DFT results

process BaCl$_{2}$(g) + e⁻ → BaCl(g) + Cl⁺(g) + 2e⁻
functional: CCSD(T)//ωB97X-D3(BJ)
remark: not checked against measurements
thermochemical threshold E$_{th}$(0 K): 17.84 eV

gas-phase electron-impact dissociative ionization Zr(CF$_{3}$)Cl$_{3}$ + e⁻ → CF$_{3}$⁺ + ZrCl$_{3}$ + 2e⁻
functional: B2GP-PLYP-D3(BJ)//ωB97X-D3(BJ)
remark: not checked against measurements
thermochemical threshold E$_{th}$(0 K): 11.85 eV

electron-induced heterolysis NiCl(NH$_{2}$) → NiCl⁺ + NH$_{2}$⁻ in the gas phase
functional: r²SCAN-D4//ωB97X-D3(BJ)
remark: not checked against measurements
thermochemical threshold E$_{th}$(0 K): 11.72 eV

gas-phase dissociative ionization e⁻ + SeH(SiMe3) → SeH⁺ + SiMe3 + 2 e⁻
functional: PBE0-D3(BJ)//ωB97X-D3(BJ)
remark: not checked against measurements
thermochemical threshold E$_{th}$(0 K): 13.25 eV

the gas-phase dissociative ionization e⁻ + SiH2FCl → SiH2Cl + F⁺ + 2 e⁻
functional: CCSD(T)//ωB97X-D3(BJ)
remark: not checked against measurements
thermochemical threshold E$_{th}$(0 K): 23.95 eV

loss of I⁻ from MoO$_{2}$I on gas-phase electron attachment to leave neutral MoO$_{2}$
functional: CCSD(T)//ωB97X-D3(BJ)
remark: not checked against measurements; some of this molecule's thresholds have a large triples correction
thermochemical threshold E$_{th}$(0 K): 0.30 eV

the gas-phase dissociative electron attachment e⁻ + Li(Me-amd) → Li + Me-amd⁻, Me-amd: N,N'-dimethylacetamidinato
functional: ωB97M-V//ωB97X-D3(BJ)
remark: not checked against measurements
thermochemical threshold E$_{th}$(0 K): 2.11 eV

gas-phase dissociative electron attachment e⁻ + AlH2Et → AlHEt⁻ + H
functional: CCSD(T)//ωB97X-D3(BJ)
remark: not checked against measurements
thermochemical threshold E$_{th}$(0 K): 2.54 eV

gas-phase DEA reaction e⁻ + AsH → As + H⁻
functional: r²SCAN-D4//ωB97X-D3(BJ)
remark: not checked against measurements
thermochemical threshold E$_{th}$(0 K): 2.15 eV

the gas-phase dissociative electron attachment e⁻ + CClBrI2 → CClI2 + Br⁻
functional: ωB97M-V//ωB97X-D3(BJ)
remark: not checked against measurements
thermochemical threshold E$_{th}$(0 K): -1.07 eV

the gas-phase dissociative electron attachment e⁻ + Ge(SH)4 → Ge(SH)3⁻ + SH
functional: B2GP-PLYP-D3(BJ)//ωB97X-D3(BJ)
remark: not checked against measurements
thermochemical threshold E$_{th}$(0 K): 0.27 eV

gas-phase EI fragmentation BaI$_{2}$ + e⁻ → [BaI]⁺ + I + 2e⁻
functional: r²SCAN-D4//ωB97X-D3(BJ)
remark: not checked against measurements
thermochemical threshold E$_{th}$(0 K): 8.80 eV

gas-phase dissociative electron attachment e⁻ + Ir(MeCp)(chd) → Ir(chd) + MeCp⁻, chd: 1,3-cyclohexadiene
functional: r²SCAN-D4//ωB97X-D3(BJ)
remark: not checked against measurements
thermochemical threshold E$_{th}$(0 K): 3.68 eV

process C$_{2}$H$_{5}$I(g) + e⁻ → C$_{2}$H$_{5}$(g) + I⁺(g) + 2e⁻, parent molecule: iodoethane
functional: CCSD(T)//ωB97X-D3(BJ)
thermochemical threshold E$_{th}$(0 K): 12.57 eV

gas-phase dissociative electron attachment e⁻ + GaH2(OSiMe3) → GaH(OSiMe3) + H⁻
functional: r²SCAN-D4//ωB97X-D3(BJ)
remark: not checked against measurements
thermochemical threshold E$_{th}$(0 K): 2.52 eV

O⁻ + ReOCl$_{3}$⁺ ion-pair channel of gas-phase ReO$_{2}$Cl$_{3}$ under electron impact
functional: ωB97M-V//ωB97X-D3(BJ)
remark: not checked against measurements
thermochemical threshold E$_{th}$(0 K): 11.75 eV

gas-phase ion-pair formation e⁻ + AlMe(NHMe) → AlMe⁺ + NHMe⁻ + e⁻
functional: ωB97M-V//ωB97X-D3(BJ)
remark: not checked against measurements
thermochemical threshold E$_{th}$(0 K): 9.85 eV

dissociative ionization of gaseous GaH$_{2}$(AsH$_{3}$) to GaH$_{2}$⁺ + AsH$_{3}$ + 2e⁻ by electron impact
functional: B2GP-PLYP-D3(BJ)//ωB97X-D3(BJ)
remark: not checked against measurements
thermochemical threshold E$_{th}$(0 K): 7.35 eV

the gas-phase dissociative electron attachment e⁻ + Ir(CO)(PH3) → Ir(PH3)⁻ + CO
functional: B2GP-PLYP-D3(BJ)//ωB97X-D3(BJ)
remark: not checked against measurements; a ground state's spin is unsure
thermochemical threshold E$_{th}$(0 K): 1.87 eV

dissociative ionization of gaseous Hf(GeH$_{3}$)Cl$_{3}$ to HfCl$_{3}$⁺ + GeH$_{3}$ + 2e⁻ by electron impact
functional: r²SCAN-D4//ωB97X-D3(BJ)
remark: not checked against measurements
thermochemical threshold E$_{th}$(0 K): 10.33 eV

dissociative attachment of a free electron to CoOF (gas phase, products CoF⁻ and O)
functional: CCSD(T)//ωB97X-D3(BJ)
remark: not checked against measurements; some of this molecule's thresholds have a large triples correction
thermochemical threshold E$_{th}$(0 K): 3.14 eV

gas-phase dissociative electron attachment e⁻ + PH2(NHMe) → PH(NHMe) + H⁻
functional: r²SCAN-D4//ωB97X-D3(BJ)
remark: not checked against measurements
thermochemical threshold E$_{th}$(0 K): 2.36 eV

gas-phase dissociative ionization e⁻ + TeCl(NEtMe) → TeCl⁺ + NEtMe + 2 e⁻
functional: B2GP-PLYP-D3(BJ)//ωB97X-D3(BJ)
remark: not checked against measurements
thermochemical threshold E$_{th}$(0 K): 10.81 eV

dissociative attachment of a free electron to OsOCl (gas phase, products OsO⁻ and Cl)
functional: B2GP-PLYP-D3(BJ)//ωB97X-D3(BJ)
remark: not checked against measurements
thermochemical threshold E$_{th}$(0 K): 2.66 eV

gas-phase dissociative ionization e⁻ + SiCl2(OEt) → SiCl2⁺ + OEt + 2 e⁻
functional: ωB97M-V//ωB97X-D3(BJ)
remark: not checked against measurements; a structure keeps a stray imaginary mode
thermochemical threshold E$_{th}$(0 K): 12.46 eV

dissociative ionization of gaseous WOCl$_{4}$(OH$_{2}$) to WOCl$_{4}$⁺ + H$_{2}$O + 2e⁻ by electron impact
functional: PBE0-D3(BJ)//ωB97X-D3(BJ)
remark: not checked against measurements
thermochemical threshold E$_{th}$(0 K): 10.81 eV

dissociative ionization of gaseous B(NH$_{2}$)$_{3}$ to B(NH$_{2}$)$_{2}$⁺ + NH$_{2}$ + 2e⁻ by electron impact
functional: r²SCAN-D4//ωB97X-D3(BJ)
remark: not checked against measurements
thermochemical threshold E$_{th}$(0 K): 10.96 eV

gas-phase ion-pair dissociation e⁻ + IrCl(PF₃) → Ir(PF₃)⁺ + Cl⁻ + e⁻
functional: CCSD(T)//ωB97X-D3(BJ)
remark: not checked against measurements
thermochemical threshold E$_{th}$(0 K): 8.09 eV

gas-phase ion-pair formation e⁻ + Zr(iPr)(OMe)3 → Zr(OMe)3⁺ + iPr⁻ + e⁻
functional: ωB97M-V//ωB97X-D3(BJ)
remark: not checked against measurements
thermochemical threshold E$_{th}$(0 K): 8.83 eV

gas-phase dissociative ionization e⁻ + WO2(OH)(OtBu) → WO2(OtBu) + OH⁺ + 2 e⁻
functional: ωB97M-V//ωB97X-D3(BJ)
remark: not checked against measurements
thermochemical threshold E$_{th}$(0 K): 18.03 eV

gas-phase dissociative electron attachment e⁻ + TeHEt → TeEt + H⁻
functional: PBE0-D3(BJ)//ωB97X-D3(BJ)
remark: not checked against measurements
thermochemical threshold E$_{th}$(0 K): 2.06 eV

gas-phase dissociative ionization e⁻ + MnCp2 → MnCp + Cp⁺ + 2 e⁻
functional: r²SCAN-D4//ωB97X-D3(BJ)
remark: not checked against measurements; a ground state's spin is unsure
thermochemical threshold E$_{th}$(0 K): 11.11 eV